DFT results

| formula | system | method | remark | result |
|---|---|---|---|---|
| Si-I | Ta interstitial defect, charge +1, spin 1, about C3v symmetry, nucleus: Si with 4 Si at 2.33 to 2.36 Å, 4.82 Å from the atom with the most spin, mean of 3 alike | hybrid DFT (HSE06) | the ground state is unsure; sensitive to the k-mesh | atomic spin population (Voronoi partitioning) 0.025 electrons; s contribution to the site's PAW-sphere spin magnetisation 0.004 electrons; p-orbital spin population in the atom's PAW sphere 0.008 electrons; d contribution to the site's PAW-sphere spin magnetisation 0.002 electrons |
| hexagonal GeO$_{2}$ | O monovacancy next to a Ge monovacancy, in its lowest form at each charge | hybrid DFT (HSE06) | the supercell may bias an open shell's anisotropy; not checked against measurements | lowest eigenvalue of the elastic dipole tensor in charge state +1, with the Fermi level at the VBM (positive for lattice expansion) -15.1 eV; elastic dipole tensor, middle principal component, q = +1, E$_{F}$ at VBM, positive if the defect expands the lattice 0.3 eV; largest elastic dipole eigenvalue at charge +1, Fermi energy at the valence-band maximum (positive if the lattice expands) 4.2 eV |